DFT results

Crystal, Space group, Theory, Result
RbTlIBr, P4/mmm, hybrid DFT (HSE06), calculated energy gap 3.20 eV
HfRh2P2, P-3m1, DFT (r2SCAN), real dielectric function ε1(633 nm) 0.82; imaginary relative permittivity (2nk) at 633 nm 13
AgPdSe2, R3m, DFT (r2SCAN), average QTAIM charge of Ag 0.32 e; average QTAIM charge of Pd 0.30 e; average QTAIM charge of Se -0.31 e
CaPd6Bi6, Immm, DFT (r2SCAN), real dielectric function ε1(633 nm) -9.0; imaginary relative permittivity (2nk) at 633 nm 25